amorphous InGaZnO4 generated with a cooling rate of 270 K/ps, O atom (bonded to 1 In, 1 Ga and 1 Zn; 3.90 Å from the defect) at interstitial H (charge -1; as H on metal; nearest metals In at 1.9 Å, In at 1.9 Å, Zn at 2.9 Å, Ga at 3.1 Å and Zn at 3.7 Å) by r²SCAN (remark: not checked against measurements; a learned potential made the glass; usually not the lowest form at this charge; without the cell's charged background, about 0.2 eV higher per unit of positive charge; with the core hole its sign may differ) => initial-state O 1s core-level shift (CLS) from the mean O binding energy in the defect-free film -0.20 eV, initial-state oxygen 1s core-electron binding energy minus that of the same atom without the defect -0.19 eV